Calculated properties

In4BiSb3S4 [P1] by r2SCAN+D3(BJ) => average distance from Bi to its 3 nearest neighbors 2.920 Å
BiAsS3 [Pmn21] by r2SCAN+D3(BJ) => average distance from Bi to its 3 nearest neighbors 2.676 Å
BiIn₂S₆Sb [Pmn2₁] by DFT-r2SCAN => average distance from Bi to its 3 nearest neighbors 2.646 Å
Bi₃S₄SbTe₂ [Pm] by rVV10 => average distance from Bi to its 3 nearest neighbors 2.821 Å, average distance from Sb to its 3 nearest neighbors 2.682 Å